Computed values

1. Re7Os (P-6m2): SG4 density of states within about 0.4 eV of the Fermi level 0.784 states/eV per atom, energy of mixing from Re and Os in the P63/mmc structure -31.33 meV/atom
2. hexagonal Sn4GaZnMn6 (No. 191): BLYP+SOC density of states within about 0.4 eV of the Fermi level 0.962 states/eV per atom, largest spin moment on one atom 2.305 μB, largest orbital moment on one atom, in size 0.020 μB
3. tetragonal Co2LiGe (No. 139): HISS density of states within about 0.4 eV of the Fermi level 0.229 states/eV per atom
4. B2 ScRu (Pm-3m): optB88-vdW density of states within about 0.4 eV of the Fermi level 0.865 states/eV per atom
5. La3Y3Zn3AlSn2 (Imm2), on the lattice of La3Y3Zn3AlGa2: DFT-HSE06 density of states within about 0.4 eV of the Fermi level 0.444 states/eV per atom
6. monoclinic Y6N3S2O (No. 12): r2SCAN+rVV10 density of states within about 0.4 eV of the Fermi level 0.262 states/eV per atom
7. BaPtSn2Si (I4mm): HSE12s density of states within about 0.4 eV of the Fermi level 0.274 states/eV per atom, shear modulus (Hill average) 47.22 GPa, Young's modulus (Hill average) 117.7 GPa, elastic constant C11 137.2 GPa, elastic constant C12 40.67 GPa, elastic constant C13 51.25 GPa
8. cubic Ag3SbO4 (No. 218), -1% uniaxial strain parallel to [110]: LAK density of states within about 0.4 eV of the Fermi level 0.368 states/eV per atom
9. Hf2ZrGa3Al6 (Fmmm), at 2 GPa: HISS+SOC density of states within about 0.4 eV of the Fermi level 0.228 states/eV per atom
10. monoclinic PtSnS3Te (No. 8): DFT (LDA) density of states within about 0.4 eV of the Fermi level 0.207 states/eV per atom
11. tetragonal NiCoMo2Ti8 (No. 139): DFT-r2SCAN density of states within about 0.4 eV of the Fermi level 1.354 states/eV per atom
12. trigonal WNb2ZrS8 (No. 156): vdW-DF-cx density of states within about 0.4 eV of the Fermi level 0.456 states/eV per atom
13. TiCrRu6 (P4/mmm): DFT-PBEsol density of states within about 0.4 eV of the Fermi level 1.092 states/eV per atom, shear modulus (Hill average) 146.0 GPa, Young's modulus (Hill average) 375.1 GPa, elastic constant C11 500.8 GPa, elastic constant C12 138.4 GPa, elastic constant C13 224.8 GPa
14. orthorhombic Al2BaGe2 (No. 69): BEEF-vdW (remark: doubtful: it relaxed to a cell whose proportions differ from the given one's by over 8%) density of states within about 0.4 eV of the Fermi level 0.241 states/eV per atom
15. trigonal ZrSc2Ba3O9 (No. 164), +3% biaxial strain parallel to (11-20): DFT-PBEsol density of states within about 0.4 eV of the Fermi level 0.802 states/eV per atom, energy relative to the unstrained cell 18.15 meV/atom, mean in-plane stress, positive in tension 6.358 GPa
16. BaAuAgGe2 (F222): DFT-HSE06 density of states within about 0.4 eV of the Fermi level 0.323 states/eV per atom
17. tetragonal Co2GaSc (No. 139): DFT-r2SCAN density of states within about 0.4 eV of the Fermi level 0.345 states/eV per atom, highest zone-centre vibration of the computed cell 307.7 cm⁻¹
18. tetragonal HgZnNi2Pt8 (No. 139): optB88-vdW density of states within about 0.4 eV of the Fermi level 0.989 states/eV per atom, spin polarisation near the Fermi level -18.28 %, largest spin moment on one atom 0.778 μB
19. trigonal Mo2Ti2S5Se3 (No. 156), under +3.38% shear between [11-20] and [1-100]: HSE06+D3(BJ) density of states within about 0.4 eV of the Fermi level 0.104 states/eV per atom, energy relative to the unstrained cell 4.520 meV/atom, shear stress 2.371 GPa
20. Mg2NbO3 (C2/m): DFT-r2SCAN density of states within about 0.4 eV of the Fermi level 0.325 states/eV per atom, highest zone-centre vibration of the computed cell 571.2 cm⁻¹
21. rock salt indium(II) selenide: r2SCAN+SOC density of states within about 0.4 eV of the Fermi level 0.449 states/eV per atom
22. PtAlGe (F-43m): r2SCAN+SOC (remark: doubtful) density of states within about 0.4 eV of the Fermi level 0.288 states/eV per atom
23. CaIn3Pd4 (Im-3m): DFT-PBEsol density of states within about 0.4 eV of the Fermi level 0.423 states/eV per atom, highest zone-centre vibration of the computed cell 240.7 cm⁻¹
24. Y6Pt3Al2Ga (C2): HSE03 density of states within about 0.4 eV of the Fermi level 0.677 states/eV per atom